Computed values

Crystal & Space group & Case & Theory & Result \\
\hline
CoB & Pnma & -1.5% biaxial strain in the (010) plane & MACE-MPA-0 (machine-learned potential) & lowest optical phonon at the zone centre (negative if imaginary) 180.8 cm⁻¹ \\
monoclinic ordered Cs0.5KRb0.5AuP & Pm, #6 & +1% biaxial strain in the (001) plane & HSE06 & longest distance from Rb to its first shell of neighbours 4.098 Å; strain normal to the (001) plane -1.162 % \\
monoclinic Sr2ThAg2S5 (strontium thorium silver sulfide) & C2/m, #12 & - & SG4 & formation energy -1.43 eV per atom \\
CdZn4S4Se & I-4m2 & - & PBEsol & bulk modulus 72 GPa \\
tetragonal Ta-Ir-Pd compound Ta6IrPd & I4/mmm, #139 & - & HSE06 & density of states within about 0.2 eV of the Fermi level 0.706 states/eV per atom \\
BaMg2N2 & P-3m1 & at 3 GPa & r2SCAN0 & calculated smallest direct gap 3.185 eV \\
vacancy-ordered double perovskite Rb2TiCl6 & Fm-3m, #225 & - & HSE06 & calculated smallest direct gap 3.541 eV \\
rhombohedral Mo-Au compound MoAu3 & R-3m, #166 & - & HSE06 & calculated band gap 0.00 eV \\